First-principles data

Within PBEsol, Ag$_{2}$NiSi (P6$_{3}$/mmc) is found to have a formation energy of -0.02 eV per atom. Sc$_{5}$AlN$_{6}$ (Pmmm) was studied in HSE06, where its formation energy equals -1.91 eV per atom. Within N12, HfTiSi (P4/nmm) is found to have a formation energy of -0.95 eV per atom. Ru$_{2}$SiP (P4/mmm) was studied in r2SCAN, where its formation energy equals -0.39 eV per atom. VRu$_{3}$ (Pm$\bar{3}$m) was studied in TM, where its formation energy equals -0.07 eV per atom. TiRuPdGa (I-4m2) was studied in LDA, where its formation energy equals -0.67 eV per atom. InGa5NP4As (R3) was studied in r2SCAN, where its formation energy equals -0.40 eV per atom. Within MS-B86bl, IrTiCu$_{6}$ (P4/mmm) (remark: doubtful: it includes the strain energy of another functional's geometry) is found to have a formation energy of 0.08 eV per atom. MgScZr$_{2}$C (P4/mmm) was studied in r2SCAN, where its formation energy equals -0.44 eV per atom. Within PET-OMat-S (machine-learned potential), Hf$_{2}$Zr$_{2}$CN$_{3}$ (P4mm) is found to have a formation energy of -1.62 eV per atom. Cd$_{5}$HgS$_{4}$Te$_{2}$ (P3m1) was studied in PBEsol, where its formation energy equals -0.44 eV per atom. HfPtZn$_{2}$ (Fm$\bar{3}$m) was studied in HSE06, where its formation energy equals -0.53 eV per atom. Within HSE06, GaAl$_{3}$N$_{3}$P (Amm2) is found to have a formation energy of -0.87 eV per atom. Mg$_{3}$Nb$_{2}$O$_{8}$ (R$\bar{3}$m) was studied in r2SCAN+D3(BJ), where its formation energy equals -2.94 eV per atom. HfWTi$_{2}$Si$_{4}$ (Pmm2) was studied in r2SCAN, where its formation energy equals -0.31 eV per atom. Within HSE06, PtSiGe (Pmn2$_{1}$) is found to have a formation energy of -0.45 eV per atom. GaAl$_{6}$As$_{5}$Bi$_{2}$ (R3m) was studied in r2SCAN, where its formation energy equals -0.37 eV per atom. TaNbAg (P4/nmm) was studied in r2SCAN+SOC, where its formation energy equals 0.14 eV per atom. ZrGaAl2 (I4/mmm) was studied in LDA, where its formation energy equals -0.54 eV per atom. Within rMS-RPBEl, ZrVP (P-62m) (remark: doubtful) is found to have a formation energy of -1.10 eV per atom. Within r2SCAN+rVV10, HfSnSe (P4/nmm) is found to have a formation energy of -0.81 eV per atom. Within HSE06, Pb$_{7}$S$_{3}$Se$_{4}$ (R3m) is found to have a formation energy of -0.59 eV per atom. Within PET-MAD-S 1.6 (machine-learned potential), CsRb2SbF6 (R3) is found to have a formation energy of -2.82 eV per atom. Within r2SCAN, LiHfIrSn (F$\bar{4}$3m) is found to have a formation energy of -0.84 eV per atom.